TiTa6Nb2 (space group P-3m1)
functional: HSE06
remark: doubtful: it includes the strain energy of another functional's geometry
E_form: 0.02 eV per atom

Hf2CrN3 (space group I4/mmm)
functional: PBEsol
E_form: -1.42 eV per atom

TaNb3Ni12 (space group Immm)
functional: PBEsol
E_form: -0.34 eV per atom

dialuminum triselenide (Al2Se3) (space group Cmc21)
functional: rVV10
E_form: -0.81 eV per atom
experiment: Al2Se3 (phase not stated): formation enthalpy -542.7 kJ/mol (298 K)

Sc2AgAuSn2S8 (space group Imm2)
functional: SOGGA11
E_form: -0.78 eV per atom

Ba2Cu3NiP8 (space group P-4m2)
functional: PET-OMat-S (machine-learned potential)
E_form: -0.51 eV per atom

LaCoC2 (space group Amm2)
functional: BEEF-vdW
remark: doubtful: it includes the strain energy of another functional's geometry
E_form: -0.32 eV per atom

SiGeO4 (space group Cmmm)
functional: PBEsol+D3
remark: doubtful: it includes the strain energy of another functional's geometry
E_form: -2.30 eV per atom